Within r2SCAN+rVV10, C12H7Br3O in P-1 is found to have a minimum C–H interatomic distance of 1.08 Å, a minimum C–O interatomic distance of 1.36 Å, a first-neighbor distance r(C–C) of 1.39 Å and a minimum C–Br interatomic distance of 1.89 Å.
Fe2Pt in Fd-3m was studied in r2SCAN, where its first-neighbor distance r(Fe–Fe) equals 2.40 Å and its minimum Fe–Pt interatomic distance equals 2.81 Å.
Within r2SCAN, SrHgRuO5 in P63/m is found to have a minimum Ru–O interatomic distance of 1.76 Å, a minimum Hg–O interatomic distance of 2.04 Å and a minimum Sr–O interatomic distance of 2.60 Å.
Within r2SCAN+U+rVV10, Pb2VCl6 in R-3 is found to have a minimum V–Cl interatomic distance of 2.47 Å and a minimum Pb–Cl interatomic distance of 2.92 Å.
CsBiSeS in R3m was studied in r2SCAN+rVV10, where its minimum Bi–S interatomic distance equals 2.87 Å, its minimum Bi–Se interatomic distance equals 2.95 Å and its minimum Cs–S interatomic distance equals 3.48 Å.
Rb2HgNpCl6 in R-3 was studied in r2SCAN+rVV10, where its minimum Np–Cl interatomic distance equals 2.61 Å, its minimum Hg–Cl interatomic distance equals 3.34 Å and its minimum Rb–Cl interatomic distance equals 3.34 Å.
Within r2SCAN, Zr2WPd in P4/mmm is found to have a minimum Zr–W interatomic distance of 2.86 Å and a minimum Zr–Pd interatomic distance of 2.92 Å.
Na2BaU2S7 in I4/mmm was studied in r2SCAN+rVV10, where its minimum U–S interatomic distance equals 2.47 Å, its minimum Na–S interatomic distance equals 2.70 Å and its minimum Ba–S interatomic distance equals 3.53 Å.
Within r2SCAN+rVV10, C14H14BrNO3 in P-1 is found to have a minimum H–N interatomic distance of 1.02 Å, a minimum C–H interatomic distance of 1.08 Å, a minimum C–O interatomic distance of 1.22 Å, a first-neighbor distance r(C–C) of 1.36 Å and a minimum C–Br interatomic distance of 2.03 Å.
Within r2SCAN, VRhPt4 in Cmc2_1 is found to have a first-neighbor distance r(Pt–Pt) of 2.65 Å, a minimum V–Pt interatomic distance of 2.65 Å, a minimum V–Rh interatomic distance of 2.65 Å and a minimum Rh–Pt interatomic distance of 2.66 Å.
Within r2SCAN, Sr7Pd4O15 in Pc is found to have a minimum Pd–O interatomic distance of 1.95 Å and a minimum Sr–O interatomic distance of 2.37 Å.
ZrPd6In in P4/mmm was studied in r2SCAN, where its first-neighbor distance r(Pd–Pd) equals 2.81 Å, its minimum Zr–Pd interatomic distance equals 2.81 Å and its minimum Pd–In interatomic distance equals 2.83 Å.
Within r2SCAN, FeCoPdPt in I-4m2 is found to have a minimum Co–Pd interatomic distance of 2.66 Å, a minimum Fe–Pd interatomic distance of 2.66 Å and a minimum Fe–Pt interatomic distance of 2.66 Å.
Within r2SCAN, Y2IrZn in Fm-3m is found to have a minimum Y–Ir interatomic distance of 3.01 Å and a minimum Y–Zn interatomic distance of 3.01 Å.
C12H12CuN2O6S in C2/c was studied in r2SCAN+rVV10, where its minimum H–O interatomic distance equals 0.99 Å, its minimum H–C interatomic distance equals 1.08 Å, its minimum N–C interatomic distance equals 1.33 Å, its first-neighbor distance r(C–C) equals 1.36 Å, its minimum O–S interatomic distance equals 1.47 Å and its minimum Cu–O interatomic distance equals 1.97 Å.
Ba2AuP3 in Fmmm was studied in r2SCAN+rVV10, where its first-neighbor distance r(P–P) equals 2.13 Å, its minimum Au–P interatomic distance equals 2.35 Å and its minimum Ba–P interatomic distance equals 3.31 Å.
Within r2SCAN, Ba2CaNbO6 in Fm-3m is found to have a minimum Nb–O interatomic distance of 1.98 Å, a minimum Ca–O interatomic distance of 2.27 Å and a minimum Ba–O interatomic distance of 3.01 Å.
Within r2SCAN, Pb8O5(AsO4)2 in C2/m is found to have a minimum As–O interatomic distance of 1.69 Å and a minimum Pb–O interatomic distance of 2.19 Å.
Mg2TiFeRh4 in P4/mmm was studied in r2SCAN, where its minimum Fe–Rh interatomic distance equals 2.63 Å, its minimum Mg–Rh interatomic distance equals 2.63 Å and its minimum Ti–Rh interatomic distance equals 2.65 Å.
RbTe3O6F in R-3 was studied in r2SCAN, where its minimum Te–O interatomic distance equals 1.90 Å, its minimum Te–F interatomic distance equals 2.46 Å and its minimum Rb–F interatomic distance equals 2.83 Å.
CaZn11Ga in C2/m was studied in r2SCAN, where its first-neighbor distance r(Zn–Zn) equals 2.54 Å, its minimum Zn–Ga interatomic distance equals 2.59 Å and its minimum Ca–Zn interatomic distance equals 3.14 Å.
Within r2SCAN, Ac3CmZr4O14 in R-3m is found to have a minimum Zr–O interatomic distance of 2.11 Å, a Cm–O nearest-neighbor distance of 2.25 Å and a minimum Ac–O interatomic distance of 2.41 Å.
La3CoGe3 in C2/m was studied in r2SCAN, where its minimum Co–Ge interatomic distance equals 2.44 Å, its first-neighbor distance r(Ge–Ge) equals 2.68 Å and its minimum La–Ge interatomic distance equals 3.04 Å.
Within r2SCAN, Rb5Rh2O6 in C2/c is found to have a minimum Rh–O interatomic distance of 1.87 Å and a minimum Rb–O interatomic distance of 2.73 Å.
Within r2SCAN, NaIrCdH6 in F-43m is found to have a minimum Ir–H interatomic distance of 1.66 Å, a minimum Cd–H interatomic distance of 2.46 Å and a minimum Na–H interatomic distance of 2.46 Å.
TbYNBr3 in C2/m was studied in r2SCAN+rVV10, where its minimum Y–N interatomic distance equals 2.23 Å, its minimum Tb–N interatomic distance equals 2.32 Å, its minimum Y–Br interatomic distance equals 2.88 Å and its minimum Tb–Br interatomic distance equals 2.94 Å.
Mg6Pd2Au in P-3m1 was studied in r2SCAN, where its minimum Mg–Au interatomic distance equals 2.65 Å and its minimum Mg–Pd interatomic distance equals 2.70 Å.
BiAlTe3 in P2_1/m was studied in r2SCAN+rVV10, where its minimum Al–Te interatomic distance equals 2.54 Å and its minimum Bi–Te interatomic distance equals 3.03 Å.
KSb5S8 in Pc was studied in r2SCAN+rVV10, where its minimum Sb–S interatomic distance equals 2.41 Å and its minimum K–S interatomic distance equals 3.14 Å.
YMg2CuAu4 in R-3m was studied in r2SCAN, where its minimum Cu–Au interatomic distance equals 2.63 Å, its minimum Mg–Au interatomic distance equals 2.74 Å and its minimum Y–Au interatomic distance equals 3.04 Å.
Within r2SCAN+rVV10, Rb2NaBiCl6 in P2_1/c is found to have a minimum Bi–Cl interatomic distance of 2.70 Å, a minimum Na–Cl interatomic distance of 2.73 Å and a minimum Rb–Cl interatomic distance of 3.27 Å.
CdZnO2 in Cm was studied in r2SCAN, where its minimum Zn–O interatomic distance equals 1.89 Å and its minimum Cd–O interatomic distance equals 2.20 Å.